Calculated properties

formula & system & functional & remark & result \\
\hline
gas-phase protolysis MoH2Cp2 + HI → MoHCp2I + H2 & - & ωB97X-D3(BJ) & - & activation entropy at 298 K and 1 bar (from separated reactants, singlet path) -135.3 J/(mol K); zero-point contribution to the activation enthalpy (from separated reactants, singlet path) 4.3 kJ/mol \\
gas-phase reaction HfCpCl3 + Si(OH)2(OSiH3)2 → Hf(OSi(OH)(OSiH3)2)Cl3 + CpH & second reactant: a molecular model of a geminal silanol; surface modeled: silica & ωB97X-D3(BJ) & another of the model's groups binds in the highest saddle, which may lie too low & activation entropy at 298 K and 1 bar (from separated reactants, singlet path) -236.6 J/(mol K); zero-point contribution to the activation enthalpy (from separated reactants, singlet path) -8.8 kJ/mol \\
gas-phase silyl group transfer between BCl$_3$ and SiH$_2$Cl$_2$ producing BCl$_2$SiHCl$_2$ and HCl & - & ωB97X-D3(BJ) & - & activation entropy at 298 K and 1 bar (from separated reactants, singlet path) -156.7 J/(mol K); zero-point contribution to the activation enthalpy (from separated reactants, singlet path) -5.1 kJ/mol \\
gas-phase abstraction Ir(MeCp)(cod) + H → Ir(cyclo[C(CH2)CHCHCHCH])(cod) + H2 & cod: 1,5-cyclooctadiene & ωB97X-D3(BJ) & - & activation entropy at 298 K and 1 bar (from separated reactants, doublet path) -98.3 J/(mol K); zero-point contribution to the activation enthalpy (from separated reactants, doublet path) -6.6 kJ/mol \\
the gas-phase reaction Al(CH3)3 + SiH3OH → Al(OSiH3)(CH3)2 + CH4 & second reactant: a molecular model of a lone silanol, in its smallest model; surface modeled: silica & ωB97X-D3(BJ) & - & activation entropy at 298 K and 1 bar (from separated reactants, singlet path) -163.4 J/(mol K); zero-point contribution to the activation enthalpy (from separated reactants, singlet path) -1.0 kJ/mol \\
abstraction HfF$_4$(g) + SiH$_3$(g) → HfF$_3$(g) + SiH$_3$F(g) & - & ωB97X-D3(BJ) & - & activation entropy at 298 K and 1 bar (from separated reactants, doublet path) -129.2 J/(mol K); zero-point contribution to the activation enthalpy (from separated reactants, doublet path) 7.8 kJ/mol \\
gas-phase abstraction Ir(EtCp)(cod) + H → Ir(cyclo[C(CH2CH2)CHCHCHCH])(cod) + H2 & cod: 1,5-cyclooctadiene & ωB97X-D3(BJ) & - & activation entropy at 298 K and 1 bar (from separated reactants, doublet path) -98.3 J/(mol K); zero-point contribution to the activation enthalpy (from separated reactants, doublet path) -6.4 kJ/mol \\
vapor-phase SiCl$_2$ insertion into a bond of WOF$_4$ producing WO(SiCl$_2$F)F$_3$ & - & ωB97X-D3(BJ) & - & activation entropy at 298 K and 1 bar (from separated reactants, singlet path) -168.6 J/(mol K); zero-point contribution to the activation enthalpy (from separated reactants, singlet path) 2.3 kJ/mol \\
the gas-phase protolysis Rh(C2H4)2Cp + CH3OH → Rh(C2H4)2(CH3O) + CpH & - & ωB97X-D3(BJ) & - & activation entropy at 298 K and 1 bar (from separated reactants, singlet path) -184.3 J/(mol K); zero-point contribution to the activation enthalpy (from separated reactants, singlet path) -5.1 kJ/mol \\
the gas-phase silylation Cu(iPr-amd) + Si2H6 → Cu(SiH3) + SiH3N(C(CH3)(NCH(CH3)2))(CH(CH3)2) & iPr-amd: N,N'-diisopropylacetamidinate & ωB97X-D3(BJ) & - & activation entropy at 298 K and 1 bar (from separated reactants, singlet path) -189.3 J/(mol K); zero-point contribution to the activation enthalpy (from separated reactants, singlet path) 9.3 kJ/mol \\
AlH(CH$_3$)$_2$ + SiH$_2$I$_2$ → AlH(CH$_3$)I + SiH$_2$ICH$_3$ (gas-phase ligand exchange) & - & ωB97X-D3(BJ) & - & activation entropy at 298 K and 1 bar (from separated reactants, singlet path) -191.9 J/(mol K); zero-point contribution to the activation enthalpy (from separated reactants, singlet path) 9.1 kJ/mol \\
addition reaction Nb((CH$_3$)$_3$CN)(N(CH$_3$)$_2$)3(g) + SiH$_4$(g) → Nb((CH$_3$)$_3$CNH)(N(CH$_3$)$_2$)3(SiH$_3$)(g) & - & ωB97X-D3(BJ) & - & activation entropy at 298 K and 1 bar (from separated reactants, singlet path) -134.4 J/(mol K); zero-point contribution to the activation enthalpy (from separated reactants, singlet path) 0.3 kJ/mol \\
Ga(CH$_3$)$_3$ + Si$_2$H$_6$ → GaH(CH$_3$)$_2$ + CH$_3$SiH$_2$SiH$_3$ (gas-phase ligand exchange) & - & ωB97X-D3(BJ) & - & activation entropy at 298 K and 1 bar (from separated reactants, singlet path) -174.0 J/(mol K); zero-point contribution to the activation enthalpy (from separated reactants, singlet path) 11.2 kJ/mol \\
gas-phase reaction Hf(N(CH3)2)4 + SiH3NHSiH3 → Hf(N(SiH3)2)(N(CH3)2)3 + HN(CH3)2 & second reactant: a molecular model of an imide bridge; surface modeled: silicon nitride & ωB97X-D3(BJ) & - & activation entropy at 298 K and 1 bar (from separated reactants, singlet path) -220.9 J/(mol K); zero-point contribution to the activation enthalpy (from separated reactants, singlet path) 0.9 kJ/mol \\
SiCl$_4$ + SiH$_3$N(CH$_3$)$_2$ → SiCl$_3$N(CH$_3$)$_2$ + SiH$_3$Cl (gas-phase ligand exchange) & - & ωB97X-D3(BJ) & - & activation entropy at 298 K and 1 bar (from separated reactants, singlet path) -195.1 J/(mol K); zero-point contribution to the activation enthalpy (from separated reactants, singlet path) 10.6 kJ/mol \\
abstraction SiH$_2$(CH$_3$)$_2$(g) + OH(g) → SiH(CH$_3$)$_2$(g) + H$_2$O(g) & - & ωB97X-D3(BJ) & - & activation entropy at 298 K and 1 bar (from separated reactants, doublet path) -103.4 J/(mol K); zero-point contribution to the activation enthalpy (from separated reactants, doublet path) 2.7 kJ/mol \\